First-principles data

Formula & Case & Theory & Remark & Result \\
\hline
amorphous In-Ga-Zn oxide (In:Ga:Zn = 2:1:2) & O atom (bonded to 1 In, 1 Ga and 2 Zn; 3.63 Å from the defect) at an O vacancy (charge +2; the missing O was bonded to 1 Ga and 3 Zn; nearest metals Ga at 1.8 Å, Zn at 2.0 Å, Zn at 2.2 Å, Zn at 2.7 Å and In at 3.6 Å) & LAK on r²SCAN geometries & such values missed their lab check; a learned potential made the glass & ¹⁷O quadrupole coupling C_Q (eQV_zz/h) 2.94 MHz \\
amorphous indium gallium zinc oxide with an atomic ratio of In:Ga:Zn = 1:1:4 & O atom (bonded to 1 In and 3 Zn at 1.89 to 2.38 Å), pristine structure from quench run 1 & LAK on r²SCAN geometries & such values missed their lab check; a learned potential made the glass & ¹⁷O quadrupole coupling C_Q (eQV_zz/h) 2.44 MHz \\
amorphous InGaZnO$_{4}$ quenched at 270 K/ps & O atom (bonded to 1 Ga and 3 Zn; 2.51 Å from the defect) at interstitial H (charge -1; as H on metal; nearest metals Ga at 1.8 Å, Zn at 1.8 Å, Zn at 2.0 Å, Ga at 2.7 Å and In at 3.5 Å) & DFT (r2SCAN) & such values missed their lab check; a learned potential made the glass; usually not the lowest form at this charge & ¹⁷O quadrupole coupling C_Q (eQV_zz/h) -3.95 MHz; asymmetry parameter of the nuclear quadrupole interaction 0.42 \\
amorphous indium gallium zinc oxide with an atomic ratio of In:Ga:Zn = 1:2:1 & O atom (neighbours Ga at 1.88 Å (which has 4 O), Ga at 1.94 Å (4 O), In at 2.16 Å (5 O), Zn at 2.29 Å (4 O); 2.33 Å from the defect) at an O vacancy (charge +2; the missing O was bonded to 2 Ga and 1 Zn; nearest metals Zn at 2.2 Å, Ga at 2.3 Å, Ga at 2.3 Å, Ga at 3.0 Å and Ga at 3.2 Å) & LAK on r²SCAN geometries & such values missed their lab check; a learned potential made the glass & ¹⁷O quadrupole coupling C_Q (eQV_zz/h) -3.63 MHz; asymmetry parameter of the nuclear quadrupole interaction 0.53 \\
indium gallium oxide (amorphous, 1 In per 1 Ga) & O atom (bonded to 2 In and 1 Ga at 1.89 to 2.14 Å), pristine structure from quench run 4 & HSE06 on r²SCAN geometries & such values missed their lab check; a learned potential made the glass & ¹⁷O quadrupole coupling C_Q (eQV_zz/h) 4.98 MHz \\
amorphous In-Zn oxide (In:Zn = 1:2) & O atom (bonded to 1 In and 3 Zn; 3.48 Å from the defect) at interstitial H (charge -1; as a hydroxyl; nearest metals Zn at 2.5 Å, Zn at 2.5 Å, In at 2.5 Å, Zn at 2.6 Å and Zn at 2.8 Å) & LAK on r²SCAN geometries & such values missed their lab check; a learned potential made the glass; metals trap two of the electrons, and in HSE06 such forms are almost never as stable as charge +1 & ¹⁷O quadrupole coupling C_Q (eQV_zz/h) 2.15 MHz \\
amorphous indium gallium zinc oxide with an atomic ratio of In:Ga:Zn = 1:3:6 & O atom (bonded to 1 Ga and 3 Zn at 1.88 to 2.25 Å), pristine structure from quench run 2 & r²SCAN with semicore states & such values missed their lab check; a learned potential made the glass; the sign means little, as η is near 1 & ¹⁷O quadrupole coupling C_Q (eQV_zz/h) 2.90 MHz \\
indium zinc oxide (amorphous, 1 In per 1 Zn) & O atom (bonded to 4 In; 3.70 Å from the defect) at an O vacancy (charge 0; the missing O was bonded to 3 In and 1 Zn; nearest metals Zn at 1.9 Å, In at 2.1 Å, In at 2.2 Å, In at 2.7 Å and Zn at 3.3 Å) & HSE06 on r²SCAN geometries & such values missed their lab check; a learned potential made the glass; the structure isn't a minimum in HSE06; it may ionize in a larger cell & ¹⁷O quadrupole coupling C_Q (eQV_zz/h) 6.48 MHz \\
amorphous In-Ga-Zn oxide (In:Ga:Zn = 1:1:2) & O atom (bonded to 1 In, 1 Ga and 1 Zn; to 1 In, 1 Ga and 2 Zn without the defect; 2.06 Å from the defect) at interstitial H (charge +1; as a hydroxyl; nearest metals In at 2.5 Å, Zn at 2.5 Å, Zn at 2.5 Å, Ga at 2.9 Å and In at 3.2 Å) & HSE06 on r²SCAN geometries & such values missed their lab check; a learned potential made the glass; the sign means little, as η is near 1 & ¹⁷O quadrupole coupling C_Q (eQV_zz/h) 4.41 MHz \\
amorphous indium gallium zinc oxide with an atomic ratio of In:Ga:Zn = 5:1:3 & O atom (of a hydroxyl; neighbours In at 2.09 Å (which has 6 O), In at 2.15 Å (6 O); H at 1.002 Å; 1.0 Å from the defect) at interstitial H (charge +1; as a hydroxyl; nearest metals In at 2.5 Å, In at 2.5 Å, In at 3.0 Å, In at 3.0 Å and In at 3.0 Å) & LAK on r²SCAN geometries & such values missed their lab check; a learned potential made the glass & ¹⁷O quadrupole coupling C_Q (eQV_zz/h) 5.08 MHz; asymmetry parameter of the nuclear quadrupole interaction 0.77 \\
amorphous-phase Ga$_{2}$O$_{3}$ & O atom (bonded to 3 Ga; 2.99 Å from the defect) at an O vacancy holding one H (charge +1; as H on metal; the missing O was bonded to 4 Ga; nearest metals Ga at 1.8 Å, Ga at 2.1 Å, Ga at 2.2 Å, Ga at 2.3 Å and Ga at 3.4 Å) & HSE06 on r²SCAN geometries & such values missed their lab check; a learned potential made the glass & ¹⁷O quadrupole coupling C_Q (eQV_zz/h) 5.20 MHz \\
amorphous In-Ga-Zn oxide (In:Ga:Zn = 4:1:1) & O atom (bonded to 3 In; 3.14 Å from the defect) at an O vacancy holding two H (charge +2; as one H on metal and a hydroxyl; the missing O was bonded to 3 In and 1 Ga; nearest metals In at 2.2 Å, In at 2.2 Å, In at 2.3 Å, Ga at 2.4 Å and In at 3.1 Å) & HSE06 on r²SCAN geometries & such values missed their lab check; a learned potential made the glass & ¹⁷O quadrupole coupling C_Q (eQV_zz/h) 5.78 MHz \\
amorphous In-Ga-Zn oxide (In:Ga:Zn = 4:2:3) & O atom (bonded to 1 In, 2 Ga and 1 Zn; 2.92 Å from the defect) at an O vacancy holding two H (charge 0; as two H on metals; the missing O was bonded to 3 In; nearest metals In at 2.0 Å, In at 2.2 Å, In at 2.3 Å, Ga at 3.0 Å and Zn at 3.1 Å) & LAK on r²SCAN geometries & such values missed their lab check; a learned potential made the glass & ¹⁷O quadrupole coupling C_Q (eQV_zz/h) 1.90 MHz \\
amorphous In-Ga oxide (In:Ga = 3:1) & O atom (bonded to 4 In; to 3 In without the defect; 2.47 Å from the defect) at interstitial H (charge -1; as H on metal; nearest metals In at 1.8 Å, In at 2.0 Å, Ga at 2.4 Å, In at 2.9 Å and In at 3.5 Å) & LAK on r²SCAN geometries & such values missed their lab check; a learned potential made the glass; usually not the lowest form at this charge; includes a lasting rearrangement of the glass & ¹⁷O quadrupole coupling C_Q (eQV_zz/h) 3.30 MHz \\
amorphous indium gallium zinc oxide with an atomic ratio of In:Ga:Zn = 3:1:1 & O atom (bonded to 2 In and 1 Ga; 3.51 Å from the defect) at an O vacancy holding one H (charge +1; as H on metal; the missing O was bonded to 3 In; nearest metals In at 2.1 Å, In at 2.1 Å, In at 2.1 Å, Ga at 3.5 Å and In at 3.8 Å) & LAK on r²SCAN geometries & such values missed their lab check; a learned potential made the glass & ¹⁷O quadrupole coupling C_Q (eQV_zz/h) 3.94 MHz \\
indium zinc oxide (amorphous, 1 In per 3 Zn) & O atom (bonded to 1 In and 4 Zn at 1.96 to 2.44 Å), pristine structure from quench run 2 & HSE06 on r²SCAN geometries & such values missed their lab check; a learned potential made the glass & ¹⁷O quadrupole coupling C_Q (eQV_zz/h) -2.06 MHz \\